First-principles data

| Crystal | Case | Theory | Remark | Result |
|---|---|---|---|---|
| amorphous ZrO2 on amorphous SiO2 | O atom (bonded to 3 Zr at 2.00 to 2.24 Å; 3.5 Å from the defect's centre; 4.4 Å into the amorphous ZrO2 from the interface) at interstitial H (charge -1; 3.1 Å into the amorphous ZrO2 from the interface) in a stack | HSE06 ΔSCF | atoms' shifts narrowly missed their lab check; one small model of the interface | ΔEB(O 1s) referenced to the average line position inside the a-ZrO2 layer without the defect -0.61 eV |
| amorphous In-Zn oxide (In:Zn = 2:1) | O atom (neighbours In at 2.13 Å (which has 5 O), In at 2.14 Å (5 O), In at 2.14 Å (5 O), In at 2.38 Å (6 O)), defect-free, quenched sample 7, rearranged to a lower form, 1 eV broadening, energy scale calibrated to ZnO's measured peak | r²SCAN with half a core hole | such values missed their lab check; a learned potential made the glass | oxygen K-edge photoabsorption onset (defined by σ reaching 0.25 Mb) 531.56 eV; spectral centroid Ec of the oxygen K-edge absorption in the range 528 to 548 eV 538.34 eV; O K-edge XAS peak position (1st of 3 peaks) 533.4 eV; energy of the 2nd of 3 maxima in the oxygen K-edge X-ray absorption spectrum 537.5 eV; E_peak (O K-edge absorption, peak 3 of 3) 545.3 eV |
| amorphous In-Ga oxide (In:Ga = 1:1) | O atom (neighbours Ga at 1.79 Å (which has 4 O), Ga at 1.89 Å (3 O), Ga at 2.00 Å (5 O); 2.77 Å from the defect) at an O vacancy with one H 3.0 Å away (charge +1; as H on metal; the missing O was bonded to 2 In and 2 Ga; the metals nearest to the vacant site are In at 2.2 Å, Ga at 2.4 Å, Ga at 2.4 Å, In at 2.8 Å and Ga at 3.4 Å) | r²SCAN ΔSCF | not checked against measurements; a learned potential made the glass; without the cell's charged background, about 0.2 eV higher per unit of positive charge | O 1s core-level shift (CLS) from the mean O binding energy in the pristine film 0.49 eV |
| intermediate in the aqueous cleavage of the Si-H bond of Si(SiH3)3-H (a cluster model of silicon) by F⁻ | no further explicit waters, etchant at 1 mol/L, associative path; at this point: adduct | ωB97M-V/SMD//B3LYP-D4 | - | Si-H WBO (bond to leaving group) 0.88; IAO-derived charge of the silicon center 0.45 e; leaving H atom charge (IAO) -0.17 e; Si-F WBO (newly formed bond) 0.33 |